Computed values

According to mBJ, a Taᵢ⁰ center in TlTaF₆ (space group R3̄m) (24-atom cell) has a total spin moment ms of the cell of 1 μB and a maximum local spin moment of 0.476 μB. According to r²SCAN+rVV10, Ti₂PtSe₆ (space group P3̄1m) has a bulk modulus B of 34 GPa. At the rMS-RPBEl level, a Si_Al center in Hf₂PdAl₃ (space group P6₃/mmc) (1 in 18) (remark: doubtful: it includes the strain energy of another functional's geometry) shows a ΔE_sub of -0.16 eV. At the r²SCAN level, Ba2Sr2Pd2Au (space group R3m) shows a D_calc of 6.316 g/cc, a ⟨dNN⟩ of 3.299 angstrom, a unit cell dimension a of 5.403 angstrom, a c-axis length of 26.82 angstrom, a mean nearest-neighbour (NN) distance of strontium for a coordination number of 5 of 3.312 angstrom and a mean nearest-neighbour (NN) distance of barium for a coordination number of 5 of 3.319 angstrom. According to MACE-MPA-0 (machine-learned potential), CdSn3Te4 (space group P4/mmm) has a GH of 19.51 GPa, a Hill-averaged Young's modulus of 50.03 GPa, an elastic stiffness constant C11 of 62.27 GPa, an elastic stiffness constant C12 of 35.86 GPa, an elastic stiffness constant C13 of 16.63 GPa and an elastic stiffness constant C33 of 82.11 GPa. At the HSE03 level, an AuCu₂NiSn₂(100) slab (space group C2/m) (6.5 Å film) shows an E_vac − EF of 4.42 eV. At the GGA-PBEsol level, the (11-20) surface of Co2Cu5 (space group R-3m) (3.7 Å film) shows a magnetization M of 0.52 μB per atom. According to LDA, a BaIn₃Bi(100) slab (space group I4mm) (4.9 Å film) (remark: doubtful: it includes the strain energy of another functional's geometry) has a surface energy σ of 0.55 J/m^2. According to PET-OMAD-S (machine-learned potential), a Cd_In center (8-fold site) in Y₃In₄ (space group R3̄) (1 in 16) has a ΔE_sub of 0.35 eV. At the vdW-DF-cx level, In substituting for Pd (site 1 of 5) in MgPd14Sb (space group P4/mmm) (1 in 28) (remark: doubtful: it includes the strain energy of another functional's geometry) shows a ΔE_sub of -1.74 eV. At the HSE level, a Ca₃InN₃(0001) slab (space group P6₃/m) (7.5 Å film) shows a calculated lowest direct bandgap of 1.921 eV. According to r²SCAN+D3(BJ), Zn₂In₂PNO₂ (space group Pm) (remark: doubtful: it includes the strain energy of another functional's geometry) has an E_form of -0.81 eV per atom.